DFT results

Calculations on the (11-20) surface plane of Mg3SSeTe [No. 156] (4.2 Å film) with HSE06@PBE yield a calculated band gap of 3.77 eV.

With HSE06 hybrid DFT, we obtain for the (001) surface plane of ReSTe [No. 216] (10.2 Å film) a calculated band gap of 0.00 eV.

With DFT (PBEsol), we obtain for the (100) surface plane of YNbO4 [No. 4] (15.3 Å film) a calculated band gap of 2.56 eV. In experiments on bulk YNbO4 (C2/c), the band gap is 4.1 eV.

With HSE06@PBE, we obtain for Ga2AlPAs2 [No. 44] a calculated band gap of 1.74 eV.

With DFT-LDA, we obtain for Mo3Al [No. 71] a calculated band gap of 0.00 eV. As measured, Mo3Al (A15, Pm-3n) has a band gap of 0 eV (a metal, no gap).

With DFT (PBE), we obtain for the (0001) surface plane of Fe3Ni2 [No. 166] (8.1 Å film) a calculated band gap of 0.00 eV.

With DFT (PBEsol), we obtain for the (010) surface plane of TiMoSi2 [No. 11] (8.0 Å film) a calculated band gap of 0.00 eV.

Calculations on the (001) surface plane of RuIn3 [No. 136] (10.8 Å film) with DFT (PBEsol) yield a calculated band gap of 0.00 eV.